compound & system & method & remark & result \\
\hline
Si-N bond breaking in silicon nitride (modeled by the cluster Si(NH$_{2}$)$_{3}$-NHSiH$_{3}$) by H2O with assistance from F⁻ in aqueous solution & 3 additional explicit H₂O, etchant at 1 mol L⁻¹, associative reaction path & PBE0-D3(BJ)/SMD//B3LYP-D4 & this method missed its lab check; in ωB97M-V/SMD it lies below a neighboring minimum, so is no barrier from that side & Gibbs energy of the third transition state relative to the separated reactants (H transfer, 25 °C) 44.8 kJ/mol; Gibbs energy of the fourth transition state relative to the separated reactants (Si-N breaks, 25 °C) 45.2 kJ/mol \\
EtSH adsorbed on aminated monoclinic HfO2(001), with 3.8 bridging NH2 and 3.8 bridging OH per nm² & coverage 0.95 per nm², intact & ωB97M-V//r²SCAN+rVV10 & not checked against measurements; the surface is metastable, as it has a lower form & adsorption energy (negative if bound) -0.75 eV \\